Calculated properties

* HfCoNiSi2 in C2/m, Ge substituting for Si (next to 3 Co, 1 Ni and 1 Si), 1 in 12: r2SCAN+SOC density of states within about 0.4 eV of the Fermi level 0.598 states/eV per atom
* InAlAsSb(11-20) in No. 160, 4.4 Å film: GGA-PBE surface energy 0.3 J/m2